Computed values

formula & symmetry & case & theory & remark & result & lab value \\
\hline
Ca1 Ir2 O6 (10-11) & P-31m, trigonal & 9.9 Å film & r²SCAN & doubtful & CBM depth below vacuum 5.24 eV & - \\
Cd2 Cu4 S5 Si2 Te3 & Pm, monoclinic & - & HSE12s & - & calculated bandgap 1.20 eV & - \\
Ta2Ru & P4/mmm & (101) surface, 12.1 Å film & HSE06 & - & DOS within ~0.2 eV of EF 0.541 states/eV per atom & - \\
Ba3Cu2O5 & Immm & (010) surface, 6.1 Å film & BEEF-vdW & doubtful: it includes the strain energy of another functional's geometry & γ_surf 0.70 J/m² & - \\
Ag2 Co1 Cu1 (11-20) & R3m, rhombohedral & 8.1 Å film & PBEsol & - & DOS within ~0.2 eV of EF 0.704 states/eV per atom; near-EF spin polarization -53.18 %; largest single-site spin moment (m_max) 1.814 μ_B & - \\
Ag2 Ge1 Te3 (010) & Cmc21, orthorhombic & 11.4 Å film & r2SCAN+D3(BJ)-ATM & - & calculated bandgap 0.49 eV & bulk Ag2 Ge1 Te3 (phase not stated): band gap = 0.25 eV (electrical) \\
Mg2Ga & P63/mmc & (0001) surface, 21.6 Å film & PBEsol & - & calculated bandgap 0.00 eV & - \\
Hf6PdGa2 & P-62m & (10-10) surface, 13.5 Å film & LDA & - & DOS within ~0.2 eV of EF 1.152 states/eV per atom & - \\
Ga1 O1 Sc3 & Pm-3m, cubic & neutral oxygen monovacancy (V_O), 40-atom cell & HSE06 & - & DOS within ~0.4 eV of EF 0.577 states/eV per atom & - \\
H6 Na2 O6 Pt1 & P-3, trigonal & strontium replacing sodium (Sr_Na), 16.7% Sr & rVV10 & - & net μ_spin per cell 1 μ_B; largest single-site spin moment (m_max) 0.183 μ_B & - \\
Bi2 Ca1 O4 (010) & Fdd2, orthorhombic & 6.0 Å film & LDA & - & calculated lowest direct bandgap 2.311 eV & - \\
In1 Pd3 & Pm-3m, cubic & antimony replacing indium (Sb_In), 1 in 8 & r2SCAN+D3(BJ)-ATM & - & ΔE_sub 0.01 eV & - \\
Pt12 W1 & Im-3, cubic & neutral platinum monovacancy (V_Pt), 26-atom cell, W-rich & r2SCAN+SOC & doubtful: it includes the strain energy of another functional's geometry & E_f 1.11 eV & - \\
Cd1 Sb2 Sn1 & - & (110) thin film, about 14 Å thick & PBEsol & - & calculated lowest direct bandgap 0.430 eV & - \\
Cu7 In1 & Fm-3m, cubic & neutral indium monovacancy (V_In), 32-atom cell & PBEsol & - & DOS within ~0.4 eV of EF 0.302 states/eV per atom & - \\
Al1 Zn1 Zr2 & - & (100) thin film, about 11 Å thick ({110} on the underlying tetragonal axes), with Tl for the outermost Al & HSE12s & - & DOS within ~0.2 eV of EF 0.709 states/eV per atom & - \\
Ba1 Ga2 La1 Pd2 & - & (11-20) thin film, about 9 Å thick & GAM & - & DOS within ~0.2 eV of EF 0.810 states/eV per atom & - \\
Al3 Cu1 Ru2 & - & (010) thin film, about 12 Å thick ({110} on the underlying cubic axes), with Co for the outermost Ru & HISS & - & calculated bandgap 0.00 eV & - \\
wurtzite BeO & P63mc & Ge substituting for O, 1 in 24 & PBEsol & doubtful: two programs disagree under PBEsol & largest single-site spin moment (m_max) 0.726 μ_B & - \\
RhAuCu2 & P4/mmm & (110) surface, 7.8 Å film & rVV10 & - & workfunction 5.25 eV & - \\
Ta2Pd9Ni & P4/mmm & neutral Ta-on-Ni antisite, 48-atom cell, from the pure elements & PBEsol & - & E_f -1.21 eV & - \\
Br3 Cs1 K2 & P-3m1, trigonal & selenium replacing bromine (Se_Br) (next to 6 K), 1 in 12 & r2SCAN+rVV10 & - & net μ_spin per cell 1 μ_B; largest single-site spin moment (m_max) 0.813 μ_B & - \\
NbSe2Cl2 & P-1 & sheet, 1 layer & TASK & - & CBM depth below vacuum 3.77 eV & - \\
Ag8 In1 (100) & I4/mmm, tetragonal & 4.3 Å film & PBEsol & doubtful & DOS within ~0.2 eV of EF 0.256 states/eV per atom & - \\